Calculated properties

the reaction Rh(CH2CHCHCH2)(Cp)* → Rh(CH2CHCCH2)(Cp)* + H* on Rh(211) precovered with 7.9 O per nm², 1.78 nm² cell by optB88-vdW//rev-vdW-DF2 (remark: the same calculation in rev-vdW-DF2 missed its lab check on clean surfaces' barriers; the surface itself rearranges; the layer rearranges into a higher form than its reference, and a lower one may exist) → activation barrier from the adsorbed reactant 1.04 eV, energy of the transition state relative to the gas-phase reactant -0.99 eV, energy of the transition state less that on the clean surface, both relative to the gas 1.67 eV
gas-phase reaction CoCp2 + Si(NH2)4 → Co(NH2)Cp + Si(NH2)3(cyclo[CHCHCHCHCH]), second reactant: a molecular model of an amino group; surface modeled: silicon nitride by ωB97M-V//ωB97X-D3(BJ) (remark: not checked against measurements; DFT didn't confirm the whole path; the saddle lies below the separated products; another of the model's groups binds in the highest saddle, which may lie too low; part of the path wasn't followed, so the barrier may be higher) → transition-state enthalpy at 298 K (relative to the separated reactants, doublet path) 123.8 kJ/mol
amorphous Si₅₂N₅₆H₁₆ (a model of Si-rich SiN:H at 13 at.% H concentration), reaction Si-H + H2 → Si-H + H2 of one molecule with one Si-H bond, single site chosen for low product energy, bond length: 1.48 Å, attacked Si coordination: 2 H + 2 N, leaving H coordination: 1 Si by PBE0-D3(BJ) on r2SCAN+rVV10 geometries (remark: not checked against measurements; the glass is a bond-switching model) → energy of the molecule beside the bond before it reacts (relative to the free gas and the empty glass) -0.06 eV
an O vacancy near the interface of amorphous SiO2 on monolayer MoS2, 3.2 Å into the amorphous SiO2 from interface 1, total charge 0, reaction: Si-Si + H2 → Si-H + H-Si by RPBE (remark: one path at one site in one model; may include a change elsewhere in the stack; not checked against measurements) → forward barrier 2.37 eV, reverse barrier 2.90 eV, reaction energy (final less initial state) -0.52 eV
a-Al₂O₃, one triplet O2 molecule by transition-state theory on r2SCAN on r2SCAN+rVV10 geometries (remark: not checked against measurements; a learned potential made the glass; the search can miss sites where the gas takes an electron or reacts; for the intact gas, which may also react with the glass; uncertain by an order of magnitude or more; a real film may be far more permeable; in some cells the gas reacts beyond the saddle, or the gas is partly an ion, which semilocal DFT favours, or some of the gas's spin passes to the glass, or a lower path may be missing, or what the saddle joins is unconfirmed, or the barrier is only a lower bound for its path, or the top is approximate, as no saddle converged, or the gas only turns or shifts at the saddle) → log10 of the permeability in mol/(m s Pa) (dilute gas, 25 °C, median over 5 cells) -96.9, log10 of the permeability in mol/(m s Pa) (dilute gas, 200 °C, median over 5 cells) -67.0, log10 of the permeability in mol/(m s Pa) (dilute gas, 400 °C, median over 5 cells) -51.7
reaction Si2H6* → 2 SiH3* on Si-terminated CoSi2(111) precovered with 3.4 acac per nm², 1.49 nm² cell, acac: acetylacetonate by optB88-vdW//rev-vdW-DF2 (remark: the same calculation in rev-vdW-DF2 missed its lab check on clean surfaces' barriers; the layer has a lower arrangement that the search missed; the barrier may be too high, as the path starts above the reactants' lowest state; the surface itself rearranges; the layer rearranges into a higher form than its reference, and a lower one may exist; the barrier may be too low, as DFT didn't follow the whole path) → activation barrier from the adsorbed reactant 1.67 eV, energy of the transition state relative to the gas-phase reactant 1.29 eV
CoAl thermal ALD (CpCo(CO)2 → Al(CH₃)₂Cl → H₂) on Al/Co-terminated CoAl(110), doses: 10 Pa for 2 s then 100 Pa for 10 s then 100 Pa for 10 s, with 5 s purges by a mean-field microkinetic model on optB88-vdW//rev-vdW-DF2 (worse than guessing on published processes) (remark: this model missed its lab check; the model has no sink for the precursor's carbon, so any that stays limits growth; no growth of CoAl, with solid Al2O3 favoured; that may be false, as this functional puts deposition too far uphill; not yet steady) → net Al growth per cycle (100 °C) 0.015 atoms/nm², net Co growth per cycle (100 °C) 0.015 atoms/nm²
cubic scandia in Ia-3, No. 206, rhenium replacing scandium, lattice site of multiplicity 8 and Wyckoff letter a, bonded to 6 O, bond lengths averaging 2.12 Å by DD-RSH-CAM → distance from the Re atom to its nearest neighbour, O (charge -2) 2.24 Å, displacement of the Re atom from the lattice site (charge -2) 0.21 Å